formula & symmetry & system & method & surface energy per unit area [J m⁻²] \\
\hline
MgCdZn2S4 & I-42m & (103) surface & r2SCAN & 0.70 \\
cubic MgZrRu$_2$(311) slab & Fm$\bar{3}$m & - & r2SCAN & 1.97 \\